{"compound": "tetragonal potassium tetrachloropalladate", "space_group": "P4/mmm", "system": "strontium incorporated on the potassium sublattice, 1 in every 8 substituted", "method": "r2SCAN+rVV10", "total magnetic moment per cell [μB]": 1, "maximum site-projected spin moment [μB]": 0.165}
{"compound": "tetragonal zinc chromite", "space_group": "I41/amd", "system": "neutral oxygen vacancy, 28-atom simulation cell", "method": "DFT (PBE)", "total magnetic moment per cell [μB]": 0.000, "maximum site-projected spin moment [μB]": 2.353}
{"compound": "triclinic Bi2MnSe4", "space_group": "P-1", "system": "neutral antisite bismuth on the manganese sublattice (site 1 of 2), 28-atom simulation cell", "method": "DFT (r2SCAN)", "remark": "not the ground state; doubtful: the moment doesn't fit the electron count, so bands are partly filled on this k-mesh", "total magnetic moment per cell [μB]": 14.76, "maximum site-projected spin moment [μB]": 4.281}
{"compound": "hexagonal GeSiC2", "space_group": "P-6m2", "system": "bismuth incorporated on the germanium sublattice, 1 in every 9 substituted", "method": "DFT (r2SCAN)", "total magnetic moment per cell [μB]": 1, "maximum site-projected spin moment [μB]": 0.106}